DFT results

When a surface Ti atom (bonded to 8 Si; 0.1 Å below the surface's top heavy atom; one of 8 alike) of clean (001) face of TiSi2 in the C54 structure is calculated with r2SCAN+rVV10 (remark: the thin slab distorts; the surface is metastable, as it has a lower form), the shortest Ti–Si bond length is 2.51 Å and the longest Ti–Si bond length is 2.86 Å.